Calculated properties

1. trigonal VZr5N6 (P-3m1, #164): r2SCAN+rVV10 (remark: not the ground state; doubtful) density of states within about 0.4 eV of the Fermi level 0.455 states/eV per atom
2. tetragonal Sn8Rh3Ru (P422, #89): PBEsol density of states within about 0.4 eV of the Fermi level 0.415 states/eV per atom, shear modulus (Hill average) 62.10 GPa, Young's modulus (Hill average) 160.5 GPa, highest zone-centre vibration of the computed cell 242.7 cm⁻¹, Poisson's ratio (Hill average) 0.292, longitudinal speed of sound in a polycrystal 4.662 km/s
3. tetragonal AuMn (P4/mmm, #123): PBEsol density of states within about 0.4 eV of the Fermi level 0.594 states/eV per atom, highest zone-centre vibration of the computed cell 197.6 cm⁻¹, largest spin moment on one atom 3.848 μB; vs experiment: ordered moment 4.6 μB (CsCl type, tetragonally distorted at room temperature, for Mn, extrapolated to 0 K)
4. monoclinic InPdNb4 (P2/m, #10): PBEsol density of states within about 0.4 eV of the Fermi level 0.711 states/eV per atom
5. tetragonal ZrSc3 (I4/mmm, #139): PBEsol density of states within about 0.4 eV of the Fermi level 1.457 states/eV per atom
6. Ta2Rh2In (I4/mmm): r2SCAN+rVV10 density of states within about 0.4 eV of the Fermi level 0.626 states/eV per atom
7. monoclinic GaIn3NP2As (Pm, #6): HSE03 density of states within about 0.4 eV of the Fermi level 0.025 states/eV per atom, energy of mixing from In4NP2As and Ga4NP2As in the Pmm2 structure 0.756 meV/atom
8. orthorhombic Pd3W (Fmmm, #69): LDA density of states within about 0.4 eV of the Fermi level 0.658 states/eV per atom